rev-vdW-DF2 run on the reaction HCHO* → HCO* + H* on Ir(111) precovered with 7.8 Cl per nm², 1.03 nm² cell (remark: this method missed its lab check on clean surfaces' barriers; the layer rearranges into a higher form than its reference, and a lower one may exist; the search may have missed a lower arrangement of the layer; any barrier to entering the layer is left out) finished: energy of the transition state relative to the gas-phase reactant = -0.01 eV
r2SCAN + T-matrix and Boltzmann transport run on GaInZnO4 in R3m, rhombohedral, tin substitutional on zinc (Sn_Zn), ordered model, q = +2, n_def = 1×10²⁰ cm⁻³, T = 300 K, BTE-RTA without phonon-carrier scattering (remark: this method missed its lab check on dopants that give free carriers; the defect's scattering is probably a little low; the real, disordered material conducts heat much less well) finished: phonon mean free path (below which 50% of the heat is carried) = 200 nm
ωB97X-D3(BJ) run on gas-phase protolysis Pt(CH3)3Cp + CH3SH → Pt(CH3S)(CH3)2Cp + CH4 finished: activation entropy at 298 K and 1 bar (from separated reactants, singlet path) = -175.8 J/(mol K), zero-point contribution to the activation enthalpy (from separated reactants, singlet path) = -4.9 kJ/mol
LDA on PBEsol geometries run on Cu in Fm-3m, cubic, Rh randomly substituted for Cu, N_defects/N_sites = 12.0/100 finished: density of states at the Fermi level = 0.41 states/(eV atom)
PBEsol ΔSCF on HSE06 geometries run on amorphous Al2O3 with an amorphous ZrO2 overlayer, O atom (bonded to 3 Al at 1.78 to 1.95 Å; 2.8 Å from the defect's centre; 2.8 Å into the amorphous Al2O3 from the interface) at an O vacancy (charge 0; 4.2 Å into the amorphous Al2O3 from the interface) in a stack (remark: atoms' shifts narrowly missed their lab check; one small model of the interface; includes this model's interface dipole) finished: core-level O 1s binding-energy shift (relative to the mean line inside the amorphous ZrO2 without the defect) = 0.82 eV, initial-state part of the O 1s shift (relative to the mean line inside the amorphous ZrO2 without the defect) = -0.08 eV, final-state (screening) part of the O 1s shift (relative to the mean line inside the amorphous ZrO2 without the defect) = 0.90 eV
transition-state theory on HSE06-D3(BJ)//r2SCAN+rVV10 run on GaN(0001), 3/4 OH- and 1/4 H2O-terminated at the surface Ga atoms, reaction O-H* + InMe3 → O-InMe2* + CH4 (first ligand exchange), slab model with a 1.05 nm² lateral cell (remark: r2SCAN+rVV10 missed its lab check on barriers; other bonds change too; the polar slab has an unscreened field) finished: log10 of the rate of crossing the barrier in s⁻¹ (from the gas at 1 Torr, per free site, 400 °C) = 4.4, log10 of the rate constant of crossing the barrier in s⁻¹ (from the adsorbed state, 100 °C) = 9.4, log10 of the rate constant of crossing the barrier in s⁻¹ (from the adsorbed state, 200 °C) = 10.2, log10 of the rate constant of crossing the barrier in s⁻¹ (from the adsorbed state, 300 °C) = 10.6, log10 of the rate constant of crossing the barrier in s⁻¹ (from the adsorbed state, 400 °C) = 11.0
HSE06 run on nitrogen incorporated in place of oxygen in an amorphous Ga-Zn-O network (Ga-to-Zn ratio of 5 to 1), mean for 4 sites with 2 gallium and 1 zinc next to the oxygen being replaced (remark: a learned potential made the glass; not checked against measurements, and a related check on crystals missed; a single hole may be bound too weakly) finished: effective correlation energy U = 0.09 eV
r2SCAN+rVV10 run on (2×1)-reconstructed Ge(100) surface with each dimer atom capped by a single H, gain peak (mostly the symmetric C-H stretch of CH3 bonded to N; the lower in wavenumber of 2 such) in the infrared difference spectrum (after less before, reacting groups only, field normal to the surface, 20 cm-1 line width) of the step Ge-H* + Hf(NMe2)4 → Ge-Hf(NMe2)3* + HNMe2, computational cell 1.3 nm² in area (remark: not checked against measurements; the product may have lower forms) finished: infrared intensity gained (per cell, as that of one line of the same height) = 7.2 km/mol
rev-vdW-DF2//r2SCAN+rVV10 run on clean (110) surface of GaP, reaction NH3(g) → NH2* + H* (dissociative adsorption; NH2 goes to the Ga atom and H to the P atom) at two bonded surface atoms (bare Ga and bare P), simulation box cross-sectional area: 1.25 nm2 (remark: r2SCAN+rVV10 missed its lab check on barriers) finished: activation barrier (from the adsorbed state) = 1.89 eV, transition-state energy (relative to the separated reactants) = 0.59 eV, reverse barrier = 0.99 eV
PBEsol ΔSCF on r2SCAN+rVV10 geometries run on 1 ML H(fcc)/Ru(0001), O atom (in C8H21HfO4; bonded to H, C and Hf) of reacted Hf(OEt)4 (turned into C8H21HfO4 (with H from the slab, on Ru)), surface coverage 0.63 nm⁻² (remark: not checked against measurements; other products may be lower) finished: core-level O 1s binding-energy shift (relative to O bonded to C and Hf in gaseous Hf(OEt)4, a mean over 4 such atoms, after adding the adsorbate-free surface's work function) = 1.50 eV
ωB97M-V//r2SCAN+rVV10 run on HfF4 (-111) surface, reaction Hf(C2H5)4* → Hf vacancy + Hf(C2H5)4(g) at a top Hf atom (originally bonded to 6 F), periodic surface cell, 1.78 nm² in area (remark: not checked against measurements) finished: desorption energy of the etch product = 2.08 eV
harmonic transition-state theory on rev-vdW-DF2 run on dissociation step *Ti(CH3)Cl2 → *TiCl2 + *CH3 on the (100) facet of TiN terminated by both N and Ti (remark: this method missed its lab check on barriers) finished: log10 of the forward rate constant in s⁻¹ (200 °C) = -0.5, log10 of the forward rate constant in s⁻¹ (300 °C) = 1.8, log10 of the forward rate constant in s⁻¹ (400 °C) = 3.4, log10 of the backward rate constant in s⁻¹ (300 °C, per site at unit coverages) = 7.1
PW6B95-D3(BJ)//ωB97X-D3(BJ) run on the gas-phase protolysis SiBr3OCH3 + CH3OH → SiBr2(OCH3)2 + HBr (remark: the same calculation in ωB97M-V missed its lab check on activation energies) finished: activation enthalpy at 298 K (from separated reactants, singlet path) = 49.0 kJ/mol
r2SCAN ΔSCF on r2SCAN+rVV10 geometries run on bare (001) surface of C54-TiSi2, Sn atom (bonded to 2 N, and to 2 Si of the surface) of intact adsorbed Sn(NMe2)4, surface coverage 0.64 nm⁻² (remark: not checked against measurements; the thin slab distorts; the surface is metastable, as it has a lower form; partly dissociated, with a bond stretched by over 18%; at best metastable, as a reacted form is lower) finished: core-level Sn 3d5/2 binding-energy shift (relative to Sn bonded to 4 N in gaseous Sn(NMe2)4, after adding the adsorbate-free surface's work function) = -1.92 eV, initial-state part of the Sn 3d5/2 shift (relative to Sn bonded to 4 N in gaseous Sn(NMe2)4, after adding the adsorbate-free surface's work function) = 0.52 eV, final-state (screening) part of the Sn 3d5/2 shift (relative to Sn bonded to 4 N in gaseous Sn(NMe2)4, after adding the adsorbate-free surface's work function) = -2.44 eV
r2SCAN+rVV10 run on clean, 2×1-reconstructed (001) face of silicon, band of the Sn-H stretch of SnH bonded to three Si (one mode per cell) at the reacting site after the step GeH4(g) → GeH3* + H* (at the two atoms of one dimer (bare Si and bare Sn)), computational cell 2.4 nm² in area (remark: not checked against measurements; the product may have lower forms) finished: infrared intensity (per cell, field normal to the surface) = 33 km/mol
HSE06 ΔSCF on r2SCAN+rVV10 geometries run on bare MgO(100), F atom (bonded to C; F-C 1.32 Å; one of 2 alike) of intact adsorbed hexafluoroacetylacetone (enol), coverage 0.71 per nm² (remark: not checked against measurements; at best metastable, as a reacted form is lower; a bond of the surface opens) finished: core-level F 1s binding-energy shift (relative to F bonded to C in gaseous Hhfac, F-C 1.35 Å) = -1.43 eV
r2SCAN run on amorphous InGaZnO_x (In/Ga/Zn molar ratio 3/1/1), O atom (bonded to 3 In and 1 Zn; 3.79 Å from the defect) at an O vacancy (charge 0; the missing O was bonded to 3 In and 1 Zn; nearest metals In at 1.8 Å, In at 2.1 Å, Zn at 2.4 Å, In at 2.4 Å and Ga at 2.9 Å) (remark: such values missed their lab check; a learned potential made the glass) finished: quadrupole coupling C_Q of ¹⁷O = 1.61 MHz, field-gradient asymmetry η = 0.50
PBEsol ΔSCF on r2SCAN+rVV10 geometries run on hydroxylated w-ZnO(0001) with a bridging OH coverage of 5.6 nm⁻², C atom (in C4H10Al; bonded to 2 H, C and Al; C-C 1.54 Å, C-Al 1.97 Å) of reacted AlEt3 (split into C4H10Al (on O) and C2H5 (on Zn)), surface coverage 0.92 nm⁻² (remark: its lab check passed, but had no case like this; the slab has an unscreened polarization field; the slab's own field lowers the top's lines by roughly 0.2 eV against the substrate's; other products may be lower) finished: core-level C 1s binding energy (from the vacuum level of the adsorbate-free surface, calibrated to one measured line) = 286.88 eV
r2SCAN run on GaAs, interstitial argon diffusion, path: the lowest for long-range travel, charge 0 (remark: this method missed its lab check) finished: lowest principal value of the saddle's elastic dipole less the ground state's orientation average (positive if it expands the crystal) = -3.0 eV, middle principal value of the saddle's elastic dipole less the ground state's orientation average (positive if it expands the crystal) = -1.2 eV, highest principal value of the saddle's elastic dipole less the ground state's orientation average (positive if it expands the crystal) = 10.7 eV
rev-vdW-DF2//r2SCAN+rVV10 run on fluorinated alpha-Al2O3(0001), 10.2 F/nm², reaction Al(THF)* + 3 F* → Al vacancy + AlF3(THF)(g) at a top Al atom (originally bonded to 3 F and 3 O), rebuilt surface structure, A_cell = 1.37 nm² (remark: not checked against measurements; the surface has many rebuilt forms, and lower ones may exist) finished: desorption energy of the etch product = 4.56 eV
PBE0-D3(BJ)//ωB97X-D3(BJ) run on product complex formed when Zr(N(CH3)2)4 is protonolyzed by HCOOH in the gas phase to Zr(N(CH3)2)3(HCOO) and HN(CH3)2, spin singlet (remark: not checked against measurements) finished: enthalpy at 298 K relative to the separated reactants = -168.2 kJ/mol
RPBE run on MoSi2 in I4/mmm, Si vacancy (remark: the same calculation in r2SCAN missed its lab check on diffusion in compounds; may not be converged with the cell's size) finished: activation energy of diffusion, formation plus migration (in the basal plane, stoichiometric crystal at 300 °C) = 2.64 eV, activation energy of diffusion, formation plus migration (along c, stoichiometric crystal at 300 °C) = 3.22 eV
binary-encounter-Bethe (BEB) theory on G0W0 levels//ωB97X-D3(BJ) run on gaseous Ir(acac)3, name: tris(acetylacetonato)iridium (remark: not checked against measurements) finished: total electron-impact ionization cross section at 8 eV = 0.340 Å², total electron-impact ionization cross section at 10 eV = 2.04 Å², total electron-impact ionization cross section at 12 eV = 4.54 Å², total electron-impact ionization cross section at 15 eV = 9.89 Å², total electron-impact ionization cross section at 20 eV = 21.9 Å², total electron-impact ionization cross section at 30 eV = 39.3 Å²
harmonic transition-state theory on rev-vdW-DF2 run on reaction MoH2Cp2* → MoH2(cyclo[CCHCHCHCH])(Cp)* + H* on Mo(321) precovered with 1.8 (Cp) per nm², slab area 1.67 × 10⁻¹⁴ cm² per cell (remark: this method missed its lab check on clean surfaces' barriers; an adsorbate's ring lies on the surface, and has nearly left its metal; an adsorbed state may be short-lived; it may split as it lands; may be too fast, as any rise to the separated fragments isn't counted) finished: log10 of the forward rate constant in s⁻¹ (200 °C) = 7.1, log10 of the forward rate constant in s⁻¹ (300 °C) = 8.0, log10 of the forward rate constant in s⁻¹ (400 °C) = 8.6